{"formula": "Sr3NiSb2O9", "sg": "P-3m1", "xc": "r2SCAN-L", "largest spin moment on one atom [μB]": 1.634}
{"formula": "AgAlZrSe4", "sg": "I-4", "xc": "HSE03", "calculated smallest direct gap [eV]": 2.571}
{"formula": "SnWS2Se2", "sg": "P-3m1", "xc": "LDA", "volume [Å³/atom]": 20}
{"formula": "Cu2GaAlO4", "sg": "P-3m1", "case": "biaxial ε∥ = -0.8%, (0001) plane", "xc": "optB88-vdW", "volume [Å³/atom]": 11}
{"formula": "CdBiSeS", "sg": "R3m", "xc": "PET-OMat-S (machine-learned potential)", "elastic constant C44 [GPa]": 17.00, "Poisson's ratio (Hill average)": 0.407, "longitudinal speed of sound in a polycrystal [km/s]": 3.011, "transverse speed of sound in a polycrystal [km/s]": 1.193, "elastic Debye temperature [K]": 136.6}
{"formula": "Ag5Cu2Au", "sg": "Pm", "xc": "EAM (force field)", "remark": "doubtful: it relaxed to a cell whose proportions differ from the given one's by over 8%", "volume [Å³/atom]": 16}
{"formula": "TaCr2AlC2", "sg": "P63/mmc", "xc": "HSE06", "energy of formation [eV/atom]": -0.3}
{"formula": "Zn6SSeTe4", "sg": "Cm", "xc": "r2SCAN", "shear modulus (Hill average) [GPa]": 16.58, "Young's modulus (Hill average) [GPa]": 42.44, "Poisson's ratio (Hill average)": 0.279, "longitudinal speed of sound in a polycrystal [km/s]": 3.229, "transverse speed of sound in a polycrystal [km/s]": 1.786}